First-principles data

(100) tetragonal calcium cobalt phosphide CaCo2P2 surface [I4/mmm, no. 139], 3.9 Å film by PBE → average distance from each atom to its closest neighbor 2.227 Å, slab thickness between the outermost nuclei 2.716 Å, shortest nearest-neighbor distance 2.088 Å
TaW6 [Fmmm] by SevenNet-0 (machine-learned potential) → formation energy per atom -0.06 eV/atom
orthorhombic scandium vanadium telluride ScVTe10 [Amm2, no. 38], atomically thin sheet, 1 layer by LDA (remark: doubtful) → average DOS within approximately ±0.2 eV of the Fermi level 0.400 states/eV per atom
trigonal C1 Ge1 Si2 [P3m1, no. 156], neutral Cu interstitial defect, 32-atom cell by PBEsol → average DOS within approximately ±0.4 eV of the Fermi level 0.172 states/eV per atom
PtZn2 [Fm-3m] by PBE → a 5.961 Å
C (carbon), atomically thin sheet by HSE06 → calculated energy gap between occupied and unoccupied states 0.000 eV
(10-11) hexagonal Hf3 S3 Sb2 surface [P-62m, no. 189], 10.0 Å film by PBEsol → γ_surf 0.62 J m⁻²
(110) rock salt zinc(II) oxide surface, 9.1 Å film by PBEsol → average distance from each atom to its closest neighbor 2.042 Å, slab thickness between the outermost nuclei 7.438 Å, shortest nearest-neighbor distance 2.019 Å
B2 rubidium iodide, substitutional S on the I site, 1 in 16 by MACE-MPA-0+D3(BJ) (machine-learned potential) → substitution energy E_sub 2.32 eV
Mo2S3Se [P21/m], sheet, 2 layers by rev-vdW-DF2 (remark: doubtful) → electron band mass 0.64 mₑ
monoclinic hafnium titanium carbide Hf2TiC3 [P2/m, no. 10] by PBE → average DOS within approximately ±0.4 eV of the Fermi level 0.144 states/eV per atom
monoclinic S1 Se6 Sn4 Te1 [Cm, no. 8] by LDA → formation energy per atom -0.30 eV/atom